formula & measured & method & remark & result \\
\hline
AlGaN (6.25% Al)/AlGaN (68.75% Al), coherently strained to (10$\bar{1}$0)-oriented GaN & - & HSE06+SOC & this method failed a lab check: barrier for holes & ΔE$_{v}$ (Al$_{0.0625}$Ga$_{0.9375}$N relative to Al$_{0.6875}$Ga$_{0.3125}$N) 0.326 eV \\
aluminum arsenide/germanium, coherently strained to (110)-oriented Cd$_{0.625}$Mg$_{0.375}$S & the interface of Ge with AlAs: valence band offset = 0.93 eV (Ge's edge is the higher, 300 K) & HSE06+SOC & - & ΔE$_{v}$ (AlAs relative to Ge) -1.25 eV; computed band gap of AlAs 1.90 eV; computed band gap of Ge 0.239 eV \\
germanium/InAlP (50% In), coherently strained to (110)-oriented Ge & - & HSE06+SOC & - & ΔE$_{v}$ (Ge relative to In$_{0.5}$Al$_{0.5}$P) 1.33 eV; computed band gap of Ge 0.716 eV; computed band gap of In$_{0.5}$Al$_{0.5}$P 2.17 eV \\
β-Al$_{0.75}$In$_{0.5}$Ga$_{0.75}$O$_{3}$/β-AlGaO$_{3}$, coherently strained to (001)-oriented β-Ga$_{2}$O$_{3}$ & - & a dielectric-dependent hybrid+SOC & this method failed a lab check: barrier for holes & ΔE$_{v}$ (β-Al$_{0.75}$In$_{0.5}$Ga$_{0.75}$O$_{3}$ relative to β-AlGaO$_{3}$) 0.241 eV \\
β-(Al$_{0.125}$Ga$_{0.875}$)$_{2}$O$_{3}$/β-(Al$_{0.625}$Ga$_{0.375}$)$_{2}$O$_{3}$, coherently strained to ($\bar{2}$01)-oriented β-AlGaO$_{3}$ & - & a dielectric-dependent hybrid+SOC & this method failed a lab check: barrier for holes & ΔE$_{v}$ (β-(Al0.125Ga0.875)2O3 relative to β-(Al0.625Ga0.375)2O3) 0.284 eV \\
magnesium selenide/gallium arsenide, coherently strained to (110)-oriented MgS$_{0.5}$Se$_{0.5}$ & - & HSE06+SOC & - & ΔE$_{v}$ (MgSe relative to GaAs) -1.89 eV; computed band gap of MgSe 3.50 eV; computed band gap of GaAs 0.841 eV \\
zinc oxide/MgZnO (12.5% Mg), coherently strained to (10$\bar{1}$0)-oriented GaN & - & HSE06+SOC & this method failed a lab check: barrier for holes & ΔE$_{v}$ (ZnO relative to Mg$_{0.125}$Zn$_{0.875}$O) 0.101 eV \\
lanthanum indate/barium titanate, coherently strained to (001)-oriented PrScO$_{3}$ & - & a dielectric-dependent hybrid+SOC & - & ΔE$_{v}$ (LaInO$_{3}$ relative to BaTiO$_{3}$) -0.129 eV; computed band gap of LaInO$_{3}$ 4.90 eV; computed band gap of BaTiO$_{3}$ 3.13 eV \\
AlGaN (81.25% Al)/InAlN (6.25% In), coherently strained to (0001)-oriented AlN & - & HSE06+SOC & this method failed a lab check: barrier for holes & ΔE$_{v}$ (Al$_{0.8125}$Ga$_{0.1875}$N relative to In$_{0.0625}$Al$_{0.9375}$N) -0.112 eV \\
barium zirconate/potassium niobate, coherently strained to (001)-oriented SrZrO$_{3}$ & - & a dielectric-dependent hybrid+SOC & - & ΔE$_{v}$ (BaZrO$_{3}$ relative to KNbO$_{3}$) -0.641 eV; computed band gap of BaZrO$_{3}$ 5.28 eV; computed band gap of KNbO$_{3}$ 2.67 eV \\
lead zirconate/barium zirconate, coherently strained to (001)-oriented PbZrO$_{3}$ & - & a dielectric-dependent hybrid+SOC & - & ΔE$_{v}$ (PbZrO$_{3}$ relative to BaZrO$_{3}$) 1.02 eV; computed band gap of PbZrO$_{3}$ 3.49 eV; computed band gap of BaZrO$_{3}$ 5.26 eV \\
Al0.4375Ga0.5625As/Ge on GaAs(110) & - & HSE06+SOC & - & ΔE$_{v}$ (Al$_{0.4375}$Ga$_{0.5625}$As relative to Ge) -0.875 eV; computed band gap of Al$_{0.4375}$Ga$_{0.5625}$As 1.92 eV; computed band gap of Ge 0.711 eV \\